r²SCAN predicts that AsCuF₇ (#74) has an electric field gradient Vzz at Cu of 22.3 ×10²¹ V/m², a quadrupole asymmetry parameter for copper of 0.05, an absolute value of eQV_zz/h at the copper nucleus of 119 MHz, a max. NQR freq. (Cu) of 59.4 MHz, an electric field gradient Vzz at As of -8.82 ×10²¹ V/m² and a quadrupole asymmetry parameter for arsenic of 0.12.
r²SCAN predicts that Pt₉Zn₂Zr (#123) has an electric field gradient Vzz at Zr of -0.71 ×10²¹ V/m², a quadrupole asymmetry parameter for zirconium of 0.00, an absolute value of eQV_zz/h at the zirconium nucleus of 3.02 MHz, a max. NQR freq. (Zr) of 0.906 MHz, an electric field gradient Vzz at Zn of 0.25 ×10²¹ V/m² and a quadrupole asymmetry parameter for zinc of 0.00.
r²SCAN gives AlCa₂O₆Rh (#14) a Ca 3d PDOS at EF (states/eV/Ca atom) of 0.039, an Al 3p PDOS at EF (states/eV/Al atom) of 0.029, a Rh 4d PDOS at EF (states/eV/Rh atom) of 1.61 and an O 2p PDOS at EF (states/eV/O atom) of 0.25.
HSE predicts that Sr2Fe3O3S2 (Pbam) has a calculated Eg of 3.09 eV.
r²SCAN predicts that NiPt₃V₂ (#25) has a V 3d PDOS at EF (states/eV/V atom) of 1.03, a Ni 3d PDOS at EF (states/eV/Ni atom) of 0.59 and a Pt 5d PDOS at EF (states/eV/Pt atom) of 0.27.
r²SCAN predicts that AgAl₃Ca₃ (#12) has a NN Al–Al separation of 2.61 Å, an Ag–Al nearest-neighbor distance of 2.66 Å and a Ca–Al nearest-neighbor distance of 3.22 Å.
r²SCAN predicts that Hf2FeAs2 (P63/mmc) has a Hf 5d PDOS at EF (states/eV/Hf atom) of 0.58, a Fe 3d PDOS at EF (states/eV/Fe atom) of 0.86, an As 4s PDOS at EF (states/eV/As atom) of 0.013 and an As 4p PDOS at EF (states/eV/As atom) of 0.12.
HSE gives AgCaTe₃Tm (#11) (remark: 4f levels left out) a calculated minimum direct band gap of 1.30 eV, a calculated Eg (with SOC) of 1.03 eV and a calculated minimum direct band gap with spin-orbit coupling of 1.19 eV.